DFT results

With PBE+D3(BJ), we obtain for a 2D slab of VPBr (P63mc) (4-layer stack) an average nearest-neighbor distance of 2.421 Å, a vertical distance between the top and bottom atoms of 20.78 Å and an average interlayer distance d of 5.880 Å. With PBEsol, we obtain for the (100) surface of Si3C2Ge (C2) (14.9 Å film) an average nearest-neighbor distance of 1.966 Å, a vertical distance between the film's topmost and bottommost nuclei of 14.66 Å and a minimum distance between any two atoms of 1.792 Å. Calculations on the (0 1 0) facet of PtPdSi2 (P21/m) (film 5.4 angstroms in thickness) with PBE yield an average nearest-neighbor distance of 2.400 Å, a vertical distance between the film's topmost and bottommost nuclei of 3.420 Å and a minimum distance between any two atoms of 2.376 Å. Calculations on the (0 1 0) facet of CrTaO4 (Cmmm) (film 9.8 angstroms in thickness) with PBEsol yield an average nearest-neighbor distance of 1.937 Å, a vertical distance between the film's topmost and bottommost nuclei of 9.059 Å and a minimum distance between any two atoms of 1.893 Å.